{"formula": "Sn₀.₄₈₁Hf₀.₅₁₉Se₂", "sg": "P-3m1", "case": "random-alloy phase", "xc": "r2SCAN+rVV10", "formation energy [eV/atom]": -1.0}